Computed values

compound	space group	method	remark	D(E) averaged from about 0.4 eV below to about 0.4 eV above EF [states/eV per atom]
NbGeSe	P4/nmm	LDA	doubtful: the cells may differ in a second way, such as a distortion that only some of them made, so their differences needn't come from the stated change	0.508